DFT results

## Ruddlesden–Popper Sr₃V₂O₇, element: V
PBEsol+U+V (U and V by linear response) results
Eg (PBEsol+U+V): 2.69 eV